Q: What does PBEsol give for Mg2HfZrO6 (P4/mmm)?
A: The lowest zone-centre optic mode frequency (negative when imaginary) is -255.2 cm-1.